Calculated properties

Ba2Ca3Si2N6 (C2/m) was studied in an estimate of Ce³⁺'s light (r2SCAN+U ΔSCF and a learned potential's force constants, scaled to measurement), where its estimated Eem (Ce³⁺, 5d→4f) equals 1.46 eV.